{"formula": "chrome carbide", "sg": "Pnma, orthorhombic", "xc": "r2SCAN meta-GGA", "C11 [GPa]": 437, "C12 [GPa]": 106, "C13 [GPa]": 154, "C22 [GPa]": 555, "C23 [GPa]": 105, "C33 [GPa]": 439}
{"formula": "Cl8MnRb6", "sg": "Fm-3m, cubic", "xc": "HSE06 hybrid DFT", "calculated minimum direct energy gap [eV]": 4.91}
{"formula": "BiLaO2Sc", "sg": "Cmcm, orthorhombic", "xc": "r2SCAN meta-GGA", "main component Vzz of the EFG tensor at O [×10²¹ V/m²]": 0.62, "quadrupole asymmetry parameter for oxygen": 0.14, "magnitude of the O quadrupole coupling constant [MHz]": 0.381, "highest-frequency O NQR line [MHz]": 0.114}
{"formula": "C3Hf2P3Ti4", "sg": "C2/c, monoclinic", "xc": "r2SCAN meta-GGA", "Bader volume averaged over Hf sites [Å^3]": 11.7, "Bader volume averaged over Ti sites [Å^3]": 8.9, "Bader volume averaged over C sites [Å^3]": 14.2, "Bader volume averaged over P sites [Å^3]": 20.1}